crystal; symmetry; system; method; remark; result
one N atom replacing one O atom in amorphous In-Ga-Zn oxide (In:Ga:Zn atomic ratio 10:1:1); -; mean over 3 sites with 4 In around the replaced O; HSE06 hybrid DFT; "a learned potential made the glass; not checked against measurements, and a related check on crystals missed; the RPA puts such levels lower in energy"; (+/-) transition level below the conduction band 0.50 eV
hydroxylated monoclinic ZrO2(-111), with 4.5 bridging OH per nm²; -; "reaction O-H* + Hf(NMe2)4 → O-Hf(NMe2)3* + HNMe2 (Hf(NMe2)4 = tetrakis(dimethylamido)hafnium) at a full inhibitor layer of acetylacetone (enol) (bound by Hacac + OH* → C5H7O2* + H2O; 3.0 per nm²), 1.33 nm² cell"; HSE06-D3(BJ)//r2SCAN+rVV10; "not checked against measurements; the separated products may be too high"; overall reaction energy, separated reactants to separated products 0.98 eV
Cl⁻ formation from gas-phase Hf(GeH3)Cl3⁻ by neutral loss of Hf(GeH3)Cl2; -; -; ωB97M-V//ωB97X-D3(BJ); not checked against measurements; ΔE_diss(0 K) 3.25 eV
a-Si3N4 with 4.3 NH2/nm² and 4.3 NH/nm²; -; "surface N atom (bonded to 2 H and Si, and to Hf of the adsorbate; 0.1 Å above the adsorbate-free surface's top heavy atom) beside intact adsorbed HfBr4, surface concentration Γ = 0.86 nm⁻²"; r2SCAN on r2SCAN+rVV10 geometries; "one small patch, and a learned potential made the glass; the surface is metastable, as it has a lower form; at best metastable, as a reacted form is lower"; "Bader effective charge of nitrogen in the ground state -1.66 e; final-state partial charge on N from Bader analysis, including the charge of the core hole -1.46 e"
β-gallium oxide; C2/m, No. 12; C-on-O substitution neighboring a N-on-O substitution, O site (3 × Ga, 1.84–1.94 Å), q = +3; r2SCAN meta-GGA; such values missed their lab check, which had only other elements; "initial-state ΔBE(Ga 2p) vs. defect-free crystal (single atom at r = 3.6 Å from defect center) 1.40 eV; initial-state ΔBE(Ga 2p) vs. defect-free crystal (single atom at r = 4.6 Å from defect center) 1.36 eV"
cubic Al3Sc (scandium trialuminide); Pm-3m, No. 221; free-standing (111) slab, 2.36 nm thick,, conduction along [10-1] at 300 K, 10 atomic planes thick; RPBE on rescaled r2SCAN geometries; not checked against measurements; "width-normalised ballistic conductance for a chemical potential shift of -0.2 eV 12.6 G₀/nm; width-normalised ballistic conductance for a chemical potential shift of -0.1 eV 11.8 G₀/nm; width-normalised ballistic conductance for a chemical potential shift of +0.1 eV 11.0 G₀/nm; width-normalised ballistic conductance for a chemical potential shift of +0.2 eV 10.4 G₀/nm"
H atom loss from gaseous InH2Br to form InHBr; -; -; r2SCAN-D4//ωB97X-D3(BJ); not checked against measurements; bond strength (BDE, 0 K) 2.77 eV
a-InGaZnO4 cooled at a rate of 3 × 10¹² K/s; -; "H atom (neighbours Zn at 1.58 Å (which has 3 O), Ga at 1.99 Å (4 O); nearest O at 2.45 and 2.46 Å) at an O vacancy holding one H (charge -1; as H on metal; the missing O was bonded to 1 Ga and 3 Zn; nearest metals Zn at 2.0 Å, Ga at 2.0 Å, In at 2.1 Å, Zn at 2.8 Å and Ga at 2.9 Å)"; LAK on r2SCAN geometries; "such values missed their lab check, which had only other elements; a learned potential made the glass; metals trap two of the electrons, and in HSE06 such forms are almost never as stable as charge +1"; "C_Q (e²qQ/h) of ²H 0.058 MHz; η_Q 0.41"
formation of the GeHCl⁺/Cl⁻ ion pair in electron collisions with free GeHCl2 molecules; -; -; B2GP-PLYP-D3(BJ)//ωB97X-D3(BJ); not checked against measurements; thermochemical threshold at 0 K 8.38 eV
fluorinated (111) surface of cubic bixbyite Y2O3, 3.1 F atoms/nm²; -; reaction Y(hfac)* + F* + Hhfac(g) → Y(hfac)2* + HF(g) at a top Y atom (originally bonded to 3 O and 3 F), lateral cell area of 1.94 nm²; HSE06-D3(BJ)//r2SCAN+rVV10; "not checked against measurements; a state may be metastable"; reaction energy for uptake of the ligand -0.22 eV
non-crystalline Al2O3 with 7.2 surface OH groups per square nanometer; -; "reaction O-H* + Mo(NMe2)4 → O-Mo(NMe2)3* + HNMe2 (Mo(NMe2)4 = tetrakis(dimethylamido)molybdenum) at a full inhibitor layer of bis(dimethylamino)dimethylsilane (bound by SiMe2(NMe2)2 + H* → SiC4H12N* + C2H7N; 1.8 per nm²), less one molecule per cell,, lateral cell area: 1.11 nm²"; rev-vdW-DF2//r2SCAN+rVV10; "not checked against measurements; its electronic state is in doubt; one patch of a glass that a learned potential made; the slab has a lower form"; overall reaction energy, separated reactants to separated products -0.23 eV
anatase cell of 24 TiO2 units in which scandium replaces 2 of the titanium atoms and 1 oxygen atom is missing; -; minimum-energy arrangement among those tried, cell and ions relaxed to zero stress, Pmm2, a ≤ b along the undistorted anatase axes; DFT-LDA; "not checked against measurements; includes local shifts around the defects"; "average Ti polar off-centering along a 0.000 Å; mean polar displacement Δ_Ti along b 0.000 Å; polar displacement parallel to c averaged over titanium sites 0.007 Å; ionic polarisation using formal charges 1.1 μC cm⁻²"